DFT results

With GGA-PBEsol, we obtain for MnFeCo₂ (P4mm) (uniaxial [100] strain of -1%) (remark: doubtful) a computed band gap of 0.00 eV.
With r²SCAN, we obtain for ordered ZnSn₀.₅Si₀.₂₅Ge₀.₂₅N₂ (P1) (under biaxial strain of -2% in the (001) plane) an electron effective mass of 0.18 m_e.
With GGA-PBEsol, we obtain for scandium orthoaluminate (ScAlO₃) (R32) (uniaxial [0001] strain of -2%) a lattice constant a of 5.093 Å, a lattice constant c of 13.29 Å, a density of 4.000 g/cm³, a mean distance to the nearest neighbour of 1.950 Å, a shortest distance from O to its first shell of neighbours of 1.909 Å and a longest distance from O to its first shell of neighbours of 2.009 Å. When unstrained ScAlO3 (perovskite, Pnma) is measured, the density is 4.28 g/cm³.
Calculations on NbW2Mo (Pmmm) (-1.5% biaxial strain in the (001) plane) with PW91 yield a density of states within about 0.2 eV of the Fermi level of 0.442 states/eV per atom and a mean Fermi velocity of 7.405 10⁵ m/s.
With GGA-PBEsol, we obtain for SnCS4 (C2/m) a mean distance from the S site to its first shell of neighbours of 1.978 Å.
With SevenNet-0 (machine-learned potential), we obtain for Cd3ZnS2Se2 (Pm) (-2.4% biaxial strain in the (001) plane) an energy relative to the unstrained cell of 7.833 meV/atom and a mean in-plane stress, positive in tension of -2.035 GPa.
With GGA-PBEsol, we obtain for Na₂AgAl₃O₆ (C2/m) (C2/m configuration, 67% heteroatomic pairs) a volume of 9.9 Å³/atom.
Calculations on Cu₂InScO₄ (C2/m) with GGA-PBEsol yield an electron effective mass of 0.52 m_e.
Calculations on ordered AlTe₀.₅Se₀.₂₅S₀.₂₅ (P3m1) (uniaxial [1-100] strain of -1%) with GLLB-SC yield a hole mass (harmonic mean over directions) of 0.345 m_e.
Calculations on ordered Hf₀.₂Zr₀.₄Ti₀.₄N (Immm) (under biaxial strain of -1% in the (001) plane) with PET-OMat-S (machine-learned potential) yield a volume of 11.0 Å³/atom.
Calculations on 2H-SiC (P63mc) (-0.75% biaxial strain in the (0001) plane) with PET-OMat-S (machine-learned potential) yield a lowest optical phonon at the zone centre (negative if imaginary) of 256.2 cm⁻¹.
Calculations on RuPtCuAl₃ (Pmmm) with GGA-PBE (remark: doubtful: it includes the strain energy of another functional's geometry) yield a formation energy of -0.33 eV/atom.